Computed values

the aqueous cleavage of the Sn-O bond of Sn(CH3)(OH)2-OSn(OH)2CH3 (a cluster model of a tin-oxo resist) by water (3 further explicit waters, in pure water, hydrolysis) was studied in LC-ωPBE-D3(BJ)/SMD//B3LYP-D4 (remark: this method missed its lab check; includes the metal's uptake of water; the metal may hold too few waters; forms with a further bridge, which can be much lower, were left out), where its Gibbs free energy of the reactant complex relative to the separated reactants at 25 °C equals -13.1 kJ mol⁻¹, its Gibbs energy of activation Δ‡G from separated reactants (tin–oxygen bond cleavage, T = 25 °C) equals 7.5 kJ mol⁻¹ and its relative Gibbs energy of the post-reaction complex (25 °C, separated reactants as zero) equals -4.9 kJ mol⁻¹.

Within ωB97M-V/C-PCM//B3LYP-D4, the aqueous oxidation of the Si-Si bond of Si(OH)3-SiH2BH3⁻ (a cluster model of boron-doped silicon) by H2O2 (3 further explicit waters, etchant at 1 mol/L, one-step oxidation) (remark: this method missed its lab check) is found to have a Gibbs free energy of the reactant complex relative to the separated reactants at 25 °C of 15.7 kJ mol⁻¹, a Gibbs free energy of activation from the separated reactants, 2 × Si–O formed, Si–Si and O–O broken, 3 H transferred, T = 25 °C of 130.2 kJ mol⁻¹ and a relative Gibbs energy of the post-reaction complex (25 °C, separated reactants as zero) of -540.2 kJ mol⁻¹.